Formula  Symmetry  System  Functional  Remark  Result
MgZnSe2(010)  Pmc21, orthorhombic  7.1 Å thick layer  hybrid DFT (HSE06)  -  calculated band gap 3.32 eV
YPd5Ga  P4/mmm, tetragonal  neutral Y vacancy, 28-atom supercell  hybrid DFT (HSE06)  -  density of states within about 0.4 eV of the Fermi level 0.299 states/eV per atom
Ba6Mg5Ag(100)  Cmmm, orthorhombic  9.0 Å thick layer  DFT-PBEsol  -  calculated band gap 0.00 eV
Mg3Al2Se6  R3  neutral Se vacancy (site 1 of 4), 33-atom cell  HSEsol  -  calculated widest gap near the Fermi level 2.767 eV; calculated gap between filled and empty levels 2.767 eV
Cu4Cd2Ge2SeSTe6  Cm  -  DFT (r2SCAN)  -  volume 26.7 Å³/atom
SrScP  -  (100)-oriented film, about 10 Å thick, orientation given in the ordered crystal's axes, with zirconium in place of the outermost scandium  HSE12s+SOC  -  calculated band gap 0.00 eV
ZnSnPSb(010)  Cc, monoclinic  12.7 Å thick layer  DFT (r2SCAN)  -  electron affinity 4.42 eV
Cs2SeTe2  Cmc21, orthorhombic  -  rSCAN  doubtful: it includes the strain energy of another functional's geometry  formation energy -0.86 eV/atom
Ti4CrCN4  C2/m, monoclinic  neutral Ti vacancy (next to 2 C and 4 N), 30-atom supercell  hybrid DFT (HSE06)  not the ground state; doubtful: the average over energy may be far from the value at the Fermi level itself, and can even change the other way  density of states within about 0.4 eV of the Fermi level 0.199 states/eV per atom
Ti4Ta2CoNi  P4/mmm, tetragonal  -  DFT (r2SCAN)  -  lattice constant a 3.006 Å; lattice constant c 6.786 Å; density 9.085 g/cm³; mean distance to the nearest neighbour 2.659 Å; mean distance from Ni to its 8 nearest neighbours 2.592 Å; mean distance from Co to its 8 nearest neighbours 2.592 Å
Be4ZnCd3S2Te6  Fmm2  -  MACE-MPA-0 (machine-learned potential)  -  formation energy -0.45 eV/atom
IrNiGe2  Pmc21, orthorhombic  -  PET-OMat-S (machine-learned potential)  -  formation energy -0.30 eV/atom